Computed values

ordered Sn0.25Ge0.75S, sheet
functional: DFT-PBE
enthalpy of mixing from the two-dimensional end members GeS and SnS of the same structure type: 4.983 meV per atom